Formula & Space group & System & Functional & Remark & Result \\
\hline
rhombohedral LaAlO3 & R-3c & interstitial Pd & HSE06 & a lower state may be missing; less sure for a partly filled d or f shell; r2SCAN misplaces the host's 4f levels; the host's gap may be too narrow; this method missed its lab check & transition level above valence band (+2/+1) 2.73 eV; transition level below conduction band (+2/+1) 2.75 eV; transition level above valence band (+1/0) 3.49 eV; transition level below conduction band (+1/0) 1.99 eV \\
reactant-side complex in the gas-phase protolytic ligand exchange Al(CH3)2Cl + CH3C(O)OH → Al(CH3C(O)O)(CH3)2 + HCl & - & total electron spin 0 & r2SCAN-D4//ωB97X-D3(BJ) & not checked against measurements & enthalpy at 298 K relative to the separated reactants -128.5 kJ/mol \\